Simulation summary

r2SCAN on HSE06 geometries predicts that Ruᵢ in 4H-SiC (4H polytype, charge +1, spin 1/2, about Cs symmetry, nucleus: Si with 4 C at 1.84 to 1.88 Å, 4.01 Å from the atom with the most spin) has a Voronoi spin population of the atom of 0.031 electrons. PBEsol on HSE06 geometries gives the (Nb_Hf–Hᵢ) defect complex in baddeleyite-type HfO₂ (charge -1, spin 1/2, about C1 symmetry, nucleus: Hf with 7 O at 2.01 to 2.27 Å, 3.9 Å from the atom with the most spin) a Voronoi spin population of the atom of 0.008 electrons. DD-PBE0 on HSE06 geometries predicts that the (Au_Si–Feᵢ) defect complex in Si (charge -1, spin 2, about Cs symmetry, nucleus: Si with 4 Si at 2.33 to 2.43 Å and 1 Fe at 2.41 Å, 2.41 Å from the atom with the most spin, mean of 2 alike) (remark: the ground state is unsure) has a Voronoi spin population of the atom of 0.070 electrons.